{"compound": "amorphous In-Zn oxide (In:Zn = 2:1)", "system": "O atom (neighbours In at 2.04 Å (which has 4 O), In at 2.10 Å (5 O), In at 2.34 Å (5 O), In at 2.47 Å (6 O); 2.39 Å from the defect) at an O vacancy (charge +2; the missing O was bonded to 3 In and 1 Zn; nearest metals In at 2.3 Å, In at 2.3 Å, In at 2.6 Å, Zn at 2.7 Å and In at 3.3 Å)", "method": "r2SCAN with half a core hole", "remark": "such values missed their lab check; a learned potential made the glass; includes a lasting rearrangement of the glass", "shift in the O K-edge absorption threshold with respect to the same atom without the defect [eV]": -0.20, "centre-of-gravity shift of the O K-edge absorption spectrum with respect to the same atom in the defect-free cell [eV]": -0.34}
{"compound": "amorphous Ga2O3", "system": "O atom (neighbours Ga at 1.83 Å (which has 4 O), Ga at 1.94 Å (5 O), Ga at 2.09 Å (5 O); 1.63 Å from the defect) at an O vacancy (charge +2; the missing O was bonded to 3 Ga; nearest metals Ga at 1.9 Å, Ga at 1.9 Å, Ga at 2.0 Å, Ga at 3.1 Å and Ga at 3.2 Å)", "method": "LAK with a full core hole on r2SCAN geometries", "remark": "such values missed their lab check; a learned potential made the glass", "shift in the O K-edge absorption threshold with respect to the same atom without the defect [eV]": -0.13, "centre-of-gravity shift of the O K-edge absorption spectrum with respect to the same atom in the defect-free cell [eV]": -0.16}
{"compound": "amorphous 4:1:1 indium-gallium-zinc oxide", "system": "O atom (neighbours Ga at 1.83 Å (which has 4 O), Zn at 2.02 Å (4 O), In at 2.09 Å (5 O); 2.58 Å from the defect) at an O vacancy (charge +2; the missing O was bonded to 2 In, 1 Ga and 1 Zn; nearest metals Zn at 2.2 Å, Ga at 2.3 Å, In at 2.5 Å, In at 2.5 Å and Ga at 3.2 Å)", "method": "r2SCAN with a full core hole", "remark": "such values missed their lab check; a learned potential made the glass; includes a lasting rearrangement of the glass", "shift in the O K-edge absorption threshold with respect to the same atom without the defect [eV]": -0.34, "centre-of-gravity shift of the O K-edge absorption spectrum with respect to the same atom in the defect-free cell [eV]": -0.04}
{"compound": "amorphous In-Zn-O with In:Zn = 1:2", "system": "O atom (neighbours Zn at 1.93 Å (which has 4 O), In at 2.05 Å (5 O), In at 2.13 Å (6 O); 3.23 Å from the defect) at an O vacancy (charge +2; the missing O was bonded to 3 Zn; nearest metals Zn at 2.1 Å, Zn at 2.2 Å, Zn at 2.8 Å, Zn at 2.8 Å and Zn at 3.2 Å)", "method": "LAK with a full core hole on r2SCAN geometries", "remark": "such values missed their lab check; a learned potential made the glass", "shift in the O K-edge absorption threshold with respect to the same atom without the defect [eV]": -0.34, "centre-of-gravity shift of the O K-edge absorption spectrum with respect to the same atom in the defect-free cell [eV]": 0.02}
{"compound": "non-crystalline In₂O₃", "system": "O atom (neighbours In at 2.08 Å (which has 5 O), In at 2.12 Å (3 O), In at 2.15 Å (6 O); 2.79 Å from the defect) at an O vacancy (charge 0; the missing O was bonded to 3 In; nearest metals In at 1.8 Å, In at 2.0 Å, In at 2.6 Å, In at 3.5 Å and In at 3.8 Å)", "method": "LAK with a full core hole on r2SCAN geometries", "remark": "such values missed their lab check; a learned potential made the glass; the structure isn't a minimum in HSE06", "shift in the O K-edge absorption threshold with respect to the same atom without the defect [eV]": -0.37, "centre-of-gravity shift of the O K-edge absorption spectrum with respect to the same atom in the defect-free cell [eV]": 0.11}
{"compound": "amorphous In-Zn oxide (In:Zn = 1:5)", "system": "O atom (neighbours Zn at 1.90 Å (which has 3 O), Zn at 1.94 Å (4 O), Zn at 1.98 Å (4 O), Zn at 2.03 Å (4 O); 3.02 Å from the defect) at an O vacancy (charge 0; the missing O was bonded to 1 In and 3 Zn; nearest metals In at 2.1 Å, Zn at 2.2 Å, Zn at 2.5 Å, Zn at 2.7 Å and Zn at 3.1 Å)", "method": "r2SCAN with a full core hole", "remark": "such values missed their lab check; a learned potential made the glass; it may ionize in a larger cell", "shift in the O K-edge absorption threshold with respect to the same atom without the defect [eV]": -0.06, "centre-of-gravity shift of the O K-edge absorption spectrum with respect to the same atom in the defect-free cell [eV]": 0.14}
{"compound": "low-density a-InGaZnO₄ (ρ = 5.24 g/cm³)", "system": "O atom (of a hydroxyl; neighbours Zn at 1.90 Å (which has 4 O), In at 2.14 Å (5 O); H at 0.972 Å; 0.97 Å from the defect) at interstitial H (charge +1; as a hydroxyl; nearest metals Zn at 2.5 Å, In at 2.7 Å, Zn at 3.0 Å, Zn at 3.1 Å and Ga at 3.4 Å)", "method": "r2SCAN with half a core hole", "remark": "such values missed their lab check; a learned potential made the glass; includes a lasting rearrangement of the glass", "shift in the O K-edge absorption threshold with respect to the same atom without the defect [eV]": 1.98, "centre-of-gravity shift of the O K-edge absorption spectrum with respect to the same atom in the defect-free cell [eV]": 1.28}
{"compound": "amorphous In-Ga-Zn oxide (In:Ga:Zn = 3:1:1)", "system": "O atom (neighbours Ga at 1.91 Å (which has 4 O), Zn at 2.05 Å (4 O), In at 2.27 Å (5 O), In at 2.32 Å (5 O); 2.73 Å from the defect) at an O vacancy (charge 0; the missing O was bonded to 3 In; nearest metals In at 1.7 Å, In at 1.9 Å, In at 2.0 Å, In at 3.6 Å and Zn at 3.7 Å)", "method": "r2SCAN with half a core hole", "remark": "such values missed their lab check; a learned potential made the glass", "shift in the O K-edge absorption threshold with respect to the same atom without the defect [eV]": -0.70, "centre-of-gravity shift of the O K-edge absorption spectrum with respect to the same atom in the defect-free cell [eV]": -0.22}